DFT results

compound; system; theory; remark; ¹⁷O quadrupolar coupling constant C_Q [MHz]
a-InGaZnO4; "O atom (bonded to 2 In and 2 Zn; 3.93 Å from the defect) at an O vacancy (charge +2; the missing O was bonded to 2 Ga and 1 Zn; nearest metals Zn at 1.6 Å, Ga at 2.3 Å, Ga at 2.3 Å, Ga at 2.6 Å and Ga at 3.2 Å)"; HSE06 on r2SCAN geometries; "such values missed their lab check; a learned potential made the glass"; 3.39